Task: estimate the AM05 result for Ni5Fe3Mn2 (P4/mmm) (remark: doubtful: it includes the strain energy of another functional's geometry).
Answer: energy of formation 0.00 eV per atom

Task: estimate the DFT-PBEsol result for ZnMnAgAsTe4 (I-4).
Answer: energy of formation 0.01 eV per atom

Q: What does LDA+SOC give for Cd2MgSSe2 (Imm2) (remark: doubtful: it includes the strain energy of another functional's geometry)?
A: The energy of formation is -0.82 eV per atom.

Q: What does DFT (LDA) give for Ni2ZrSrSb2 (R3m)?
A: The energy of formation is -0.65 eV per atom.

Q: What does DFT-r2SCAN give for Sn2Li2Y (P4/nmm) (remark: doubtful: it relaxed to a cell whose proportions differ from the given one's by over 8%)?
A: The energy of formation is -0.52 eV per atom.

Task: estimate the DFT-PBEsol result for TiCs2Br4I2 (Immm).
Answer: energy of formation -1.59 eV per atom

Task: estimate the MS2 result for TlKBr2 (R-3m).
Answer: energy of formation -1.37 eV per atom

Task: estimate the r2SCAN+rVV10 result for Sn2SiPTe2 (P-4m2).
Answer: energy of formation 0.17 eV per atom